{"formula": "KTl", "sg": "P6₃/mmc", "case": "lead-on-thallium substitution (Pb_Tl) (site 1 of 2), 1/16 substitution", "xc": "DFT-r2SCAN", "remark": "doubtful", "net spin magnetisation per cell [μB]": 0.004, "maximum atom-resolved spin moment [μB]": 0.109}
{"formula": "MgAu₂F₈", "sg": "P2₁/c", "case": "bismuth-on-magnesium substitution (Bi_Mg), 1/4 substitution", "xc": "DFT-PBEsol", "net spin magnetisation per cell [μB]": 1, "maximum atom-resolved spin moment [μB]": 0.544}
{"formula": "pyrochlore In₂Si₂O₇", "case": "lead-on-indium substitution (Pb_In), 1/8 substitution", "xc": "AM05", "remark": "doubtful", "net spin magnetisation per cell [μB]": 0.102, "maximum atom-resolved spin moment [μB]": 0.031}
{"formula": "layered LiNbO₂", "case": "manganese-on-niobium substitution (Mn_Nb), 1/8 substitution", "xc": "DFT-r2SCAN", "net spin magnetisation per cell [μB]": 2, "maximum atom-resolved spin moment [μB]": 3.637}
{"formula": "H₂CuSe₂O₆", "sg": "P2₁/c", "case": "lithium-on-copper substitution (Li_Cu), 1/4 substitution", "xc": "DFT-r2SCAN", "remark": "not the ground state", "net spin magnetisation per cell [μB]": 2, "maximum atom-resolved spin moment [μB]": 0.638}
{"formula": "Ta₂O₅", "sg": "Pmmn", "case": "manganese-on-tantalum substitution (Mn_Ta), 25% Mn doping", "xc": "LDA+U", "net spin magnetisation per cell [μB]": 2.006, "maximum atom-resolved spin moment [μB]": 2.930}
{"formula": "Cs₂SiH₆", "sg": "Fm-3m", "case": "neutral hydrogen self-interstitial (Hᵢ), 36 atoms per supercell", "xc": "vdW-DF", "net spin magnetisation per cell [μB]": 1, "maximum atom-resolved spin moment [μB]": 0.334}
{"formula": "Cs₂UO₂Cl₄", "sg": "C2/m", "case": "neutral cesium vacancy (V_Cs), 36 atoms per supercell", "xc": "DFT-PBEsol", "net spin magnetisation per cell [μB]": 0.984, "maximum atom-resolved spin moment [μB]": 0.065}
{"formula": "BaPbOsO₆", "sg": "P312", "case": "neutral lead self-interstitial (Pbᵢ), 27 atoms per supercell", "xc": "DFT-r2SCAN", "net spin magnetisation per cell [μB]": 2, "maximum atom-resolved spin moment [μB]": 0.499}
{"formula": "KSrRhH₆", "sg": "F-43m", "case": "platinum-on-rhodium substitution (Pt_Rh), 1/8 substitution", "xc": "DFT-r2SCAN", "remark": "doubtful: the moment doesn't fit the electron count, so bands are partly filled on this k-mesh", "net spin magnetisation per cell [μB]": 0.778, "maximum atom-resolved spin moment [μB]": 0.060}
{"formula": "YCd2BiO6", "sg": "R3", "case": "Ti substituting for Bi, 1 in 4", "xc": "DFT-HSE06", "net spin magnetisation per cell [μB]": 1, "maximum atom-resolved spin moment [μB]": 0.248}
{"formula": "aluminate sodalite Cd₄Al₆O₁₂S", "case": "neutral cadmium vacancy (V_Cd), 46 atoms per supercell", "xc": "MS0", "net spin magnetisation per cell [μB]": 1.998, "maximum atom-resolved spin moment [μB]": 0.518}